Calculated properties

Crystal; System; Method; Remark; Result
amorphous In-Ga-Zn oxide (In:Ga:Zn = 2:2:1); O atom (bonded to 1 In, 1 Ga and 1 Zn at 1.84 to 2.17 Å), defect-free, quenched sample 3; r2SCAN meta-GGA; "such values missed their lab check; a learned potential made the glass; the sign means little, as η is near 1"; "¹⁷O quadrupolar coupling constant C_Q 3.64 MHz; quadrupolar asymmetry 0.92"
wurtzite Al0.67Sc0.33N with La on 16.7% of the cation sites; (0001) film at -3% biaxial strain, one quasi-random Al24Sc16La8N48 cell; DFT-LDA; the same calculation in r2SCAN+rVV10 missed its lab check; thickness-mode electromechanical coupling coefficient kt² 8.2 %
Ru4 cluster adsorbed on clean ZrN(100); lowest form found, unreacted with the surface; RPBE; the same calculation in r2SCAN+rVV10 missed its lab check; "cluster binding energy per atom vs. separated adatoms on the surface (positive = bound) 0.43 eV; energy per metal atom referenced to the bulk phase of the metal 1.57 eV; Eb/n relative to isolated gas-phase atoms (positive = bound) 4.41 eV; binding energy relative to separate adsorbed clusters of 2 and 2 atoms (positive if bound) 0.67 eV"
gas-phase dissociation Al(SiMe3)Cl2 → AlCl2 + SiMe3; -; B2GP-PLYP-D3(BJ)//ωB97X-D3(BJ); not checked against measurements; bond cleavage energy at 0 K 3.07 eV
the aqueous cleavage of the Si-O bond of SiF-O at a corner of the cage Si4O6, whose other corners bear H (a cluster model of SiO2) by HF with H3O⁺; 3 further explicit waters, etchant at 1 mol/L, its parts already together, associative path; ωB97M-V/SMD//B3LYP-D4; "this method missed its lab check; the change with temperature is unreliable"; "Gibbs free energy barrier at 80 °C (largest rise from the reactants or any preceding minimum) 58.7 kJ mol⁻¹; log₁₀(k_TST/s⁻¹) per bond (80 °C, [preassociated etchant] = 1 M) 4.2"
the aqueous equilibrium [NbO(OH)4(H2O)]⁻ + C6H6O2 ⇌ [NbO(C6H4O2)(OH)2(H2O)]⁻ + 2 H2O; ligand, in any protonation state: catecholate; r2SCAN-D4/SMD//B3LYP-D4 with no outer waters; not checked against measurements, and ωB97M-V/SMD's mean absolute error on binding constants is 8.1 log units; log K at 25 °C 10.4
InGaZnO4 in a low-density amorphous state at 5.24 g/cm³; "O atom (bonded to 3 In and 1 Ga; to 2 In and 1 Ga without the defect; 2.65 Å from the defect) at interstitial H (charge -1; as H on metal; nearest metals Ga at 1.6 Å, In at 2.7 Å, Ga at 2.7 Å, Ga at 2.9 Å and Zn at 2.9 Å)"; HSE06 on r2SCAN geometries; "such values missed their lab check; a learned potential made the glass; usually not the lowest form at this charge"; ¹⁷O quadrupolar coupling constant C_Q 2.83 MHz
gas-phase dissociative ionization e⁻ + Zr(NMe2)2 → Zr(NMe2)⁺ (rearranged) + NMe2 + 2 e⁻; -; r2SCAN-D4//ωB97X-D3(BJ); "not checked against measurements; a ground state's spin is unsure"; minimum energy thermochemically required for the reaction at 0 K 9.32 eV